First-principles data

Calculations on substitutional Zn at the Rh site of the Σ5 (310)[001] symmetric tilt grain boundary in CsCl-type RhAl (solute coverage of one atom per 0.84 nm²) with DFT (PBEsol) (remark: not checked against measurements) yield an E$_{seg}$,min (from a substitutional site in bulk RhAl, negative if bound) of -1.58 eV.